Simulation summary

## coincidence interface of RuAl(110) with Ti(0001), 10:18 surface cells in registry, relative rotation 5.3°, titanium strained by -2.2% and -4.2%
RPBE results
remark: not checked against measurements; an idealized interface; the partner is strained, as a thick film wouldn't be
cleavage work within the RuAl film or substrate, leaving its interfacial layer attached: 3.54 J/m^2